Calculated properties

At the transition-state theory on optB88-vdW//r2SCAN+rVV10 (no better than guessing on published processes) level, the initial uptake of RuO4 after the inhibitor butylphosphonic acid (100 Pa; a layer with a one-molecule gap in each cell wherever it stays, which leaves SiOCH with none) on bare Cu(111) versus methylated amorphous SiO2 (a model of SiOCH), with 2.8 Si-CH3 and 1.4 OH per nm² (precursor gas at 10 Pa) (remark: r2SCAN+rVV10 missed its lab check on sticking probabilities; first steps on ideal surfaces, not a film's selectivity; one patch of a glass that a learned potential made; the limits are for a further step that takes 1 s or no time; the slab may have a lower form; this approach missed its lab check on selectivity; uptake on Cu(111) is rough; uptake on SiOCH may be too low) shows a lower limit of log10 of the uptake rate on Cu(111) over that on SiOCH (350 °C) of 3.3 and a upper limit of log10 of the uptake rate on Cu(111) over that on SiOCH (350 °C) of 5.5.